First-principles data

At the r²SCAN level, Y on Ni's site in amorphous Ni50Ta50 (mean over sites) (remark: this method missed its lab check; a learned potential made the glass; some hops differ from the host atom's; only 1 site gave a value; sites were chosen for an easy hop of the host's atom) shows an activation energy of the vacancy hop relative to Ni's own (barrier difference less binding) of -1.92 eV.